Calculated properties

Within HSE06+D3(BJ), FeNiSe in P-3m1 (remark: doubtful: it includes the strain energy of another functional's geometry) is found to have an E_form of -0.31 eV/atom.
Within HSE06, BiY2O2 in I4/mmm, No. 139 is found to have an E_form of -2.85 eV/atom.